LAK on r2SCAN geometries run on a-InZnO (In:Zn = 1:1), In atom (bonded to 6 O; 3.40 Å from the defect) at an O vacancy (charge 0; the missing O was bonded to 1 In and 3 Zn; nearest metals In at 1.5 Å, Zn at 1.7 Å, Zn at 2.4 Å, Zn at 2.4 Å and In at 3.4 Å) (remark: such values missed their lab check, which had only other elements; a learned potential made the glass) finished: quadrupole coupling C_Q of ¹¹⁵In = 243 MHz
transition-state theory on optB88-vdW//r2SCAN+rVV10 run on clean Cu(111), bis(cyclopentadienyl)cobalt adsorbed on a full inhibitor layer of aniline (bound by aniline → C6H6N* + ½ H2; 5.4 per nm²), less one molecule per cell,, 1.48 nm² surface unit cell (remark: not checked against measurements; with estimated vibrations) finished: Arrhenius activation energy of molecular desorption (250 °C) = 0.84 eV, log10 of the rate constant of molecular desorption in s⁻¹ (150 °C) = 6.4, log10 of the rate constant of molecular desorption in s⁻¹ (250 °C) = 8.3, log10 of the rate constant of molecular desorption in s⁻¹ (350 °C) = 9.6
r2SCAN on HSE06 geometries run on Si, Mn_i, charge 0, spin 3/2, about C3v symmetry, nucleus: Mn with 10 Si at 2.42 to 2.79 Å, part of the defect and with the most spin (remark: transition-metal guests' couplings missed their lab check; the orbital term is left out, and may be large) finished: isotropic ⁵⁵Mn hyperfine coupling a = -78.8 MHz, axial ⁵⁵Mn hyperfine coupling b (A∥ = a + 2b) = 9.33 MHz
HSE06 (relaxed in HSE06) run on fluorine incorporated in place of oxygen in the amorphous InGaZnO4 network, O position with first-shell In at 2.05, 2.06, 2.12 Å in the undefected host, EF at the CB minimum, (1/2)F2 and (1/2)O2 as energy references (remark: a learned potential made the glass; not checked against measurements; one site in one model; includes a lasting rearrangement of the glass) finished: formation energy (charge -1) = 1.54 eV
optB88-vdW//r2SCAN+rVV10 run on a-HfO2 slab with 6.7 surface OH per nm², reaction O-H* + HfCp2Me2 → O-Hf(C5H5)2Me* + CH4 (HfCp2Me2 = bis(cyclopentadienyl)dimethylhafnium) at a full inhibitor layer of aniline (bound by aniline + OH* → C6H6N* + H2O; 4.2 per nm²), less one molecule per cell,, 1.19 nm² surface unit cell (remark: not checked against measurements; one patch of a glass that a learned potential made) finished: transition-state energy (relative to the separated reactants) = 0.99 eV, activation barrier (from the adsorbed state) = 1.95 eV, shift of the transition-state energy by the inhibitor (inhibited less uninhibited surface, each at its best site) = 1.45 eV
r2SCAN-D4//ωB97X-D3(BJ) run on gas-phase ion-pair formation e⁻ + WOCl4(SMe2) → WOCl4⁻ + Me2S⁺ + e⁻ (remark: not checked against measurements) finished: thermochemical threshold energy at 0 K = 5.70 eV
r2SCAN + T-matrix and Boltzmann transport run on AlN, Fe_i, defect conc. 1E20/cm3, q = +1, 3 unpaired e⁻, excl. free-carrier scattering (remark: this method missed its lab check on dopants that give free carriers; the defect's scattering is probably a little low; leaves out scattering by the defect's spin or reorientation) finished: lattice thermal conductivity at 300 K (perpendicular to c) = 151 W/(m K), lattice thermal conductivity at 300 K (along c) = 139 W/(m K)
transition-state theory on optB88-vdW//r2SCAN+rVV10 run on clean W(110), chlorotrimethylsilane adsorbed, 1.13 nm² surface unit cell (remark: not checked against measurements) finished: Arrhenius activation energy of molecular desorption (250 °C) = 0.64 eV, log10 of the rate constant of molecular desorption in s⁻¹ (150 °C) = 8.3, log10 of the rate constant of molecular desorption in s⁻¹ (250 °C) = 9.8, log10 of the rate constant of molecular desorption in s⁻¹ (350 °C) = 10.7, log10 of the rate constant of molecular desorption in s⁻¹ (450 °C) = 11.4
ωB97M-V//r2SCAN+rVV10 run on GaF3(01-12) surface at its five-coordinated site, reaction Ga* + 3 F* + 3 Sn(acac)2(g) → Ga vacancy + Ga(acac)3(g) + 3 SnF(acac)(g) at a top Ga atom (originally bonded to 5 F), surface unit cell of 2.01 nm² (remark: r2SCAN+rVV10 missed its lab check on which materials etch) finished: overall reaction energy per atom removed = 2.73 eV
rev-vdW-DF2 run on atomic Cl adsorbed on Si-terminated CoSi2(111) precovered with 8.1 Cl per nm², 1.12 nm² surface supercell (remark: the surface itself rearranges) finished: net Bader charge on the adsorbate = -0.62 e, work function change on adsorption = -0.08 eV, highest harmonic wavenumber of the adsorbate = 327 cm-1
DFT-LDA run on wurtzite Al0.67Sc0.33N with Mg on 4.17% of the cation sites and Si on 4.17% of the cation sites, stress-free, one quasi-random Al28Sc16Si2Mg2N48 cell, single domain (remark: the same calculation in r2SCAN+rVV10 missed its lab check) finished: piezoelectric constant d33 = 34.1 pm/V, piezoelectric constant d31 = -12.1 pm/V, piezoelectric constant d15 = -2.8 pm/V, piezoelectric constant d33,f of a clamped film (along c) = 15.43 pm/V
r2SCAN-D4//ωB97X-D3(BJ) run on the gas-phase dissociative ionization e⁻ + AlMe2(CH2tBu) → AlMe2 + CH2tBu⁺ (rearranged) + 2 e⁻ (remark: not checked against measurements) finished: thermochemical threshold energy at 0 K = 9.55 eV
scalar-relativistic r2SCAN run on an isolated pair of neutral Be and Pt atoms, lowest electronic state found, positive if the Pt end is positive finished: dipole moment (0.45 Å apart) = -2.73 D, dipole moment (0.5 Å apart) = -2.61 D, dipole moment (0.6 Å apart) = -2.53 D, dipole moment (0.7 Å apart) = -2.90 D, dipole moment (0.8 Å apart) = -3.90 D, dipole moment (0.9 Å apart) = -5.08 D
scalar-relativistic r2SCAN run on an isolated pair of neutral H and Hf atoms, lowest electronic state found, spin-unrestricted finished: expectation value of S² (0.3 Å apart) = 4.21, expectation value of S² (0.35 Å apart) = 4.16, expectation value of S² (0.4 Å apart) = 4.08, expectation value of S² (0.45 Å apart) = 3.96, expectation value of S² (0.5 Å apart) = 3.77, expectation value of S² (0.6 Å apart) = 0.89
PBE0-D3(BJ)//ωB97X-D3(BJ) run on gas-phase dissociative electron attachment e⁻ + Ir(acac)(C4H6) → Ir(acac)⁻ + 1,3-C4H6, acac: acetylacetonato, ligand: butadiene (remark: not checked against measurements; a ground state's spin is unsure) finished: thermochemical threshold energy at 0 K = 3.58 eV
rev-vdW-DF2 run on ethylbenzene adlayer on Mo(110), 1.75 nm² cell, PhEt: ethylbenzene (remark: a forced packing, past saturation) finished: work function (2.9 per nm²) = 3.25 eV, mean Bader charge per adsorbate (2.9 per nm²) = -0.97 e
PBE0-D3(BJ)//ωB97X-D3(BJ) run on gas-phase dissociative ionization e⁻ + InMe(O2CH) → InMe⁺ + O2CH + 2 e⁻ (remark: not checked against measurements) finished: thermochemical threshold energy at 0 K = 10.19 eV
r2SCAN+rVV10 run on Ta(NtBu)(NEt2)3 adsorbed on β-Si3N4(0001) with 6.0 NH2 and 6.0 NH per nm², molecularly adsorbed at 0.67 per nm² (remark: not checked against measurements) finished: adsorption energy (negative if bound) = -0.98 eV
r2SCAN ΔSCF run on amorphous InGaZnO_x (In/Ga/Zn molar ratio 2/2/1), O atom (neighbours Ga at 1.87 Å (which has 4 O), Zn at 2.03 Å (4 O), In at 2.26 Å (6 O), In at 2.61 Å (6 O)), quenched structure 8, no defects (remark: not checked against measurements; a learned potential made the glass) finished: core-level O 1s binding-energy shift (relative to its element's mean in the defect-free film) = -0.38 eV
RPBE ΔSCF on r2SCAN+rVV10 geometries run on bare Ru(0001), C atom (bonded to 3 H and N; one of 2 alike) of intact adsorbed SiMe3(NMe2), coverage 0.99 per nm² (remark: not checked against measurements) finished: core-level C 1s binding-energy shift (relative to C bonded to 3 H and N in gaseous SiMe3(NMe2), after adding the adsorbate-free surface's work function) = -0.75 eV
r2SCAN+rVV10 run on otherwise H-terminated GaN(0001), reaction NH3(g) + CH3* → NH2* + CH4(g) (exchange with a surface group; the molecule's H atom bonds to the surface group's C atom, and the rest of the molecule stays on the surface) at a surface Sc atom next to Ga, fractional H surface coverage 0.75, Ga-H at a neighbouring site, slab supercell with 1.05 nm² surface area per side (remark: not checked against measurements) finished: adsorption energy before reaction (negative if bound) = -2.05 eV, reaction energy (from the separated reactants to the separated products) = -2.30 eV, reaction energy (from the separated reactants to the adsorbed products, before desorption) = -2.62 eV, desorption energy of the gaseous product = 0.32 eV
rev-vdW-DF2 run on the reaction Co(CH3C(O)CHC(CH2)O)* → Co* + CH3C(O)CHC(CH2)O* on Co(0001) (remark: this method puts whole depositions too far uphill) finished: reaction energy (each species adsorbed separately) = 0.38 eV
r2SCAN+rVV10 run on a-SiO2 slab with 4.1 surface OH per nm², reaction O-H* + MoCl5 → O-MoCl4* + HCl at a full inhibitor layer of trimethoxy(propyl)silane (bound by Si(nPr)(OMe)3 + H* → SiC5H13O2* + CH4O; 2.8 per nm²), 1.45 nm² surface unit cell (remark: not checked against measurements; a higher saddle may lie on the way; one patch of a glass that a learned potential made; the slab has a lower form) finished: transition-state energy (relative to the separated reactants) = 2.46 eV, activation barrier (from the adsorbed state) = 3.01 eV, shift of the transition-state energy by the inhibitor (inhibited less uninhibited surface, each at its best site) = 2.88 eV
transition-state theory on optB88-vdW//r2SCAN+rVV10 run on bare TiN(100), reaction Ru(tmm)(CO)3 → Ru(tmm)(CO)2* + CO* (Ru(tmm)(CO)3 = tricarbonyl(trimethylenemethane)ruthenium) at a full inhibitor layer of 1-hexyne (bound by BuCCH → C6H9* + ½ H2; 5.6 per nm²), 1.78 nm² cell, gas at 10 Pa (remark: not checked against measurements; a higher saddle may lie on the way; a spectator ligand has slipped on or left its metal; an unconfirmed saddle; its electronic state is in doubt; the inhibitors move aside, over an unknown barrier; with estimated vibrations) finished: Arrhenius activation energy of the reaction from the adsorbed state (250 °C) = 2.63 eV, log10 of the rate constant of the reaction from the adsorbed state in s⁻¹ (250 °C) = -14.1, log10 of the forward rate per site in s⁻¹, ignoring the reverse reaction (250 °C) = -23.6
transition-state theory on r2SCAN+rVV10 run on a-TiO2 slab with 4.1 surface OH per nm², reaction O-[C5H13O2Si]* + Hf(NMe2)4 → O-Hf(NMe2)3* + [C5H13O2Si]NMe2 (Hf(NMe2)4 = tetrakis(dimethylamido)hafnium) at a full inhibitor layer of trimethoxy(propyl)silane (bound by Si(nPr)(OMe)3 + H* → SiC5H13O2* + CH4O; 2.0 per nm²), A = 1.46 nm², P = 10 Pa (remark: not checked against measurements; from a constrained structure, not a true saddle; one patch of a glass that a learned potential made; the separated products may be too high; with estimated vibrations) finished: log10 of the net rate per site in s⁻¹, ignoring competing reactions (150 °C) = -6.3, log10 of the net rate per site in s⁻¹, ignoring competing reactions (250 °C) = -6.3, log10 of the net rate per site in s⁻¹, ignoring competing reactions (350 °C) = -6.2
r2SCAN meta-GGA run on a-In-Ga-Zn-O (In:Ga:Zn = 2:1:1) containing an H_i defect, charge +1, hydroxyl O bonded to In at 2.12 and 2.12 Å, next O at 2.12 Å from H (remark: a learned potential made the glass; this method's wavenumbers just missed their lab check) finished: harmonic O-H stretch wavenumber = 3727 cm-1, O-H bond length = 0.966 Å, Bader charge of H = 0.57 e
RPBE//rev-vdW-DF2 run on NiSi (space group Pnma), (110) surface, outer planes as cut: Si/Si/Ni2/Si at depths of 0.0/0.4/0.9/1.4 Å, axes: 5.2 × 3.4 × 5.6 Å (remark: not checked against measurements) finished: surface energy (at mid-range chemical potentials) = 1.46 J/m²
r2SCAN+rVV10 run on amorphous Al2O3 with 7.2 OH per nm², reaction C3H9OSi* + H2 → C3H10OSi + H* at a full inhibitor layer of (diethylamino)trimethylsilane (bound by SiMe3(NEt2) + H* → SiC3H9* + C4H11N; 2.7 per nm²), 1.11 nm² cell (remark: one patch of a glass that a learned potential made; the slab has a lower form) finished: H-O distance at the transition state (a bond that the reaction forms) = 1.17 Å, H-Al distance at the transition state (a bond that the reaction forms) = 1.78 Å, H-H distance at the transition state (a bond that the reaction breaks) = 1.10 Å, O-Al distance at the transition state (a bond that the reaction breaks) = 1.92 Å, lower bound on the transition state's imaginary frequency = 983 cm-1, zero-point correction to the transition-state energy (relative to the separated reactants) = 0.15 eV
optB86b-vdW run on 0°-aligned SnS2-on-ZrS2 heterobilayer in the AbC AbC registry, stacking order: bottom → top, anions: uppercase, in-plane lattices: strained to match (remark: not checked against measurements) finished: valence band maximum relative to the vacuum above = -6.614 eV, conduction band minimum relative to the vacuum above = -5.563 eV
transition-state theory on ωB97M-V//r2SCAN+rVV10 run on amorphous Ta2O5 with 4.7 OH per nm², reaction O-H* + Hf(NMe2)4 → O-Hf(NMe2)3* + HNMe2 (Hf(NMe2)4 = tetrakis(dimethylamido)hafnium) at a full inhibitor layer of butanethiol (bound by BuSH + OH* → C4H9S* + H2O; 3.1 per nm²), less one molecule per cell,, 1.27 nm² cell, gas at 10 Pa (remark: not checked against measurements; an upper limit; one patch of a glass that a learned potential made; the slab has a lower form; with estimated vibrations) finished: log10 of the reaction probability per collision (250 °C) = 0.0
PBEsol (partly with r2SCAN force constants) + T-matrix and Boltzmann transport run on 4H-SiC, P_i, 4H structure, charge state +1, electron-phonon scattering not included, defect density 1e20 cm^-3 (remark: the same calculation in r2SCAN missed its lab check on dopants that give free carriers; the defect's scattering is probably a little low; from a small supercell, whose images affect the defect strongly) finished: mean phonon-defect scattering rate from the force-constant change alone (2 THz) = 1.1 ns⁻¹, mean phonon-defect scattering rate from the force-constant change alone (3 THz) = 7.6 ns⁻¹, mean phonon-defect scattering rate from the force-constant change alone (4 THz) = 38 ns⁻¹, mean phonon-defect scattering rate from the force-constant change alone (6 THz) = 170 ns⁻¹, mean phonon-defect scattering rate from the force-constant change alone (8 THz) = 170 ns⁻¹, mean phonon-defect scattering rate from the force-constant change alone (12 THz) = 140 ns⁻¹
harmonic transition-state theory on optB88-vdW//rev-vdW-DF2 run on the reaction CH2OH* → CHOH* + H* on Ni(111) (remark: the same calculation in rev-vdW-DF2 missed its lab check on barriers) finished: log10 of the forward rate constant in s⁻¹ (200 °C) = 9.5, log10 of the forward rate constant in s⁻¹ (300 °C) = 10.2, log10 of the forward rate constant in s⁻¹ (400 °C) = 10.7, log10 of the backward rate constant in s⁻¹ (300 °C, per site at unit coverages) = 7.0